| formula | space group | theory | remark | hole mass (harmonic mean over directions) [m_e] |
|---|---|---|---|---|
| KRb₂Sc₃Te₆ | Cm | WC | doubtful | 0.328 |